## Ruddlesden-Popper Ba2ZrO4 in I4/mmm
r2SCAN, of the electrons alone, at long wavelengths results
refraction index: 2.038
birefringence: 0.032

## Ba2 S3 Se1 Zr1 in Immm
derived from perturbation theory for the dielectric response (r2SCAN) results
maximum refractive index n over all polarization directions: 2.66
largest principal value of Z*(Zr): 8.23 e

## B1 Hg2 O3 in P-1
r2SCAN+D4 results
magnetic moment per atom: 0.00 μB per atom

## As1 K1 S2 in Cc
r2SCAN+rVV10 results
crystal density: 2.64 g/cm^3
E_compound − E_competing phases: 27 meV atom⁻¹
cohesive energy per atom: 3.29 eV/atom

## Cs2InCl4 in C2/m
r2SCAN+rVV10 results
orientation-averaged dn/dp: 87.01 10⁻³ per GPa
largest longitudinal-mode acousto-optic figure of merit: 691.4 10⁻¹⁵ s³/kg
maximum Brillouin figure of merit n⁷p²/(ρv): 6456 10⁻⁹ m² s/kg

## Ca2ZnN in Cmcm
r2SCAN+rVV10 results
magnetic moment per atom: 0.00 μB per atom

## Al1 Nb1 Zn2 in P4/mmm
r2SCAN meta-GGA results
volume: 15.0 Å³/atom

## Al1 Ba1 H1 Si1 in P3m1, carriers: holes, per-atom: 0.05
r2SCAN meta-GGA results
r2SCAN Tc for p-type doping of 0.05 holes per atom: 4.1 K
Tc (anisotropic, r2SCAN, 0.05 holes/atom): 3.9 K
r2SCAN electron-phonon coupling constant λ at a doping of 0.05 holes per atom: 0.56
ω_log (r2SCAN, 0.05 holes/atom): 24.6 meV

## franklinite (ZFO)
r2SCAN+U results
calculated E_gap: 1.89 eV
measured: optical gap = 1.9 eV

## Cs11Lu5W12O49 in R3m
r2SCAN meta-GGA results
calculated smallest direct band-gap energy Eg,dir: 2.82 eV

## CsSi4(SeH)3Se7 in R3
r2SCAN meta-GGA results
clamped-ion dielectric permittivity ε(∞): 3.96

## Ca1 Ni1 Si1 Zn1 in Cmcm
DFT (PBEsol) results
magnetic moment per atom: 0.00 μB per atom

## HfNF in P4/nmm
HSE06 hybrid DFT results
E_f: -2.56 eV/atom

## Cu2CdB2O6 in P21/c
r2SCAN meta-GGA results
crystal density: 4.88 g/cm^3
E_compound − E_competing phases: 31 meV atom⁻¹
cohesive energy per atom: 5.17 eV/atom

## Cd2 La1 Lu1 in Fm-3m
r2SCAN meta-GGA results
E_f: -0.33 eV/atom

## B2AsP in R3m
r2SCAN meta-GGA results
calculated EP at the smallest direct gap: 0.62 eV

## O14 Tl3 V5 in P31m
an optimally tuned hybrid with spin-orbit coupling results
calculated E_gap: 3.17 eV

## H1 Na3 O1 in R3c
the Wannier-Mott model (on r2SCAN's masses and permittivity) results
Wannier–Mott exciton Rydberg energy Ry*: 0.747 eV
exciton radius in the hydrogenic Wannier-Mott model: 3.3 Å

## Ba1 P2 Zn2 in I4/mmm
HSE06 hybrid DFT results
calculated smallest direct band-gap energy Eg,dir: 0.98 eV
crystal density: 5.11 g/cm^3
E_compound − E_competing phases: 23 meV atom⁻¹

## Bi1 C1 I3 O2 in R32
r2SCAN+rVV10 results
volume: 31.9 Å³/atom

## KAs4O6Br in P6/mmm
the Bethe-Salpeter equation (on r2SCAN's bands) results
S1 exciton binding energy (BSE): 0.631 eV
energy offset ΔE of the lowest optically bright exciton from the lowest singlet state: 0.000 meV
first bright exciton's total oscillator strength: 6.19 per nm³
lowest bright exciton oscillator strength for optimally polarised light: 9.3 per nm³
exciton singlet–triplet splitting: 470.9 meV

## Li7 Sn3 in P2_1/m
r2SCAN meta-GGA results
spectral width of the hyperbolic region: 0.00 eV
C*ab: 2
CIE 1976 lightness (L*): 72
red–green coordinate a*: 1
b* component in CIE L*a*b* color space: -2
lowest principal plasma energy: 2.63 eV

## NaYb3N in P63/mmc
r2SCAN+rVV10 results
calculated E_gap: 0.00 eV

## Al1 Te1 Y1 in P-3m1
r2SCAN+rVV10 results
volume: 29.6 Å³/atom